At the DFT-LDA level, an ultrathin sheet of PbSe (remark: doubtful) shows a valence band maximum below the vacuum level of 6.57 eV.

At the HSE06 hybrid DFT level, an ultrathin sheet of Sb2Se2Te (double layer, interlayer rotation 180°, Se at the Te top site) (remark: doubtful) shows a valence band maximum below the vacuum level of 4.61 eV.

According to HSE06 hybrid DFT, an ultrathin sheet of SnS2 (2L, θ = 180°, S atop S) has a valence band maximum below the vacuum level of 7.34 eV.

At the HSE06 hybrid DFT level, an ultrathin sheet of GeBiSbTe4 (double layer, interlayer rotation 180°, Te at the Ge top site) (remark: doubtful: the step to a band edge, which was taken from another method's bands, may not hold here) shows a valence band maximum below the vacuum level of 5.42 eV.

According to DFT-LDA, an ultrathin sheet of CrPCl (remark: doubtful) has a valence band maximum below the vacuum level of 6.34 eV.

At the PBE+D3 level, an ultrathin sheet of ordered GaTe0.5Se0.5 (double layer, interlayer rotation 180°, Se at the Ga top site) (remark: doubtful) shows a valence band maximum below the vacuum level of 4.69 eV.

According to PBE+D3, an ultrathin sheet of SnZnSe2 (parallel-stacked bilayer, Se on top of Zn) (remark: doubtful) has a valence band maximum below the vacuum level of 6.18 eV.

According to optB86b-vdW, an ultrathin sheet of WSTe (parallel-stacked bilayer, S on top of Te) (remark: doubtful) has a valence band maximum below the vacuum level of 3.30 eV.

According to rev-vdW-DF2, an ultrathin sheet of MoS2 has a valence band maximum below the vacuum level of 6.15 eV.

According to HSEsol, an ultrathin sheet of MoSSe (parallel-stacked bilayer, S on top of Se) (remark: doubtful) has a valence band maximum below the vacuum level of 5.11 eV.

According to r²SCAN+rVV10, an ultrathin sheet of CdInAlS4 (bilayer, parallel stacking, S above subsurface S) (remark: doubtful) has a valence band maximum below the vacuum level of 5.27 eV.

At the PBE+D3(BJ) level, an ultrathin sheet of CdSc2Se4 shows a valence band maximum below the vacuum level of 5.43 eV.